Simulation summary

Formula & Symmetry & Functional & Remark & Electron effective mass [m_0] \\
\hline
LiH$_4$WNS$_4$ & I$\bar{4}$, No. 82 & SCAN+rVV10 & - & 0.88 \\
barium metaniobate & C2/m, No. 12 & DFT-r2SCAN & - & 1.10 \\
Ca$_2$Al$_3$InO$_8$ & Pm, No. 6 & rMS-RPBEl & - & 0.41 \\
SrCaSeTe & R3m, No. 160 & v2-sregTM & - & 0.39 \\
InAlS$_3$ & C2/m, No. 12 & DFT (LDA) & - & 0.53 \\
AlB$_3$P$_3$As & Pm, No. 6 & GFN1-xTB (tight binding) & - & 0.12 \\
Th$_4$N$_4$Br$_3$Cl & I4mm, No. 107 & DFT-PBEsol & - & 0.64 \\
MgHg$_2$Zn$_2$S$_5$ & I$\bar{4}$m2, No. 119 & vdW-DF-C09 & - & 0.12 \\
MgZnGeS$_4$ & I$\bar{4}$, No. 82 & DFT-HSE06 & - & 0.30 \\
Li$_2$RbPS$_4$ & I$\bar{4}$2m, No. 121 & r²SCAN+SOC & - & 0.64 \\
Cs2Rb2OIBr & I4mm & mBEEF & - & 0.43 \\
BaHfO5Si & C2/c & optB86b-vdW+U & - & 0.80 \\
Mg$_2$ZnHgS$_4$ & P$\bar{4}$2m, No. 111 & PBEsol+U & - & 0.18 \\
MgCdHgS$_3$ & P$\bar{4}$m2, No. 115 & DFT-PBEsol & - & 0.13 \\
CaLaAgSeTe$_2$ & Cmcm, No. 63 & DFT-PBEsol & doubtful: two programs disagree under PBEsol & 0.77 \\
NaBaAgGeSe4 & I-4 & DFT-HSE06 & - & 0.23 \\
ordered GaBr$_{0.75}$Cl$_{0.25}$ & Cm, No. 8 & r²SCAN+D3(BJ) & doubtful: it relaxed to a cell whose proportions differ from the given one's by over 8% & 0.18 \\
Ca$_2$PbS$_3$ & P$\bar{3}$m1, No. 164 & MS1 & - & 0.38 \\
GeSi9 & I-4 & GFN1-xTB (tight binding) & doubtful & 0.37 \\
ordered AlAs$_{0.4}$Sb$_{0.6}$ & R3m, No. 160 & DFT-r2SCAN & - & 0.13 \\
ordered Ag$_2$Te$_{0.5}$Se$_{0.5}$ & P4mm, No. 99 & SCAN+rVV10 & - & 0.19 \\
RbKAuSb & P2$_1$/m, No. 11 & r²SCAN+D4 & - & 0.38 \\
Zn3SiGe2P6 & C2 & DFT (LDA) & - & 0.18 \\
ZnHfN$_2$ & I4$_1$/amd, No. 141 & mBJ & - & 0.44 \\